bismuth iron molybdate (Bi3FeMo2O12) in C2/c, (111) surface by r2SCAN+U -> surface energy σ 0.6 J/m²